Calculations on RuP (No. 62) with DFT (PBEsol) yield an average DOS within approximately ±0.2 eV of the Fermi level of 0.535 states/eV per atom.
With hybrid DFT (HSE06), we obtain for Mo<sub>2</sub>W<sub>6</sub>V<sub>3</sub> (No. 12) a theoretical E<sub>gap</sub> of 0.00 eV.